Ti2Ge in P4/nmm
functional: hybrid DFT (HSE06)
density of states within about 0.2 eV of the Fermi level: 0.639 states/eV per atom